When Sc2Zr3Ge4 (P21/c) is calculated with DFT (r2SCAN), the shear modulus is 62.3 GPa, the Young's modulus is 158 GPa, the Poisson ratio is 0.27, the density is 6.13 g/cm³, the hydrostatic bulk modulus is 112 GPa and the universal anisotropy index is 0.50.
When YCuOS (P4/nmm) is calculated with r²SCAN with spin–orbit coupling, the valence spin splitting is 0.00 meV, the valence spin splitting coefficient α is 0.00 eV Å, the conduction spin splitting is 0.00 meV and the conduction spin splitting coefficient α is 0.00 eV Å.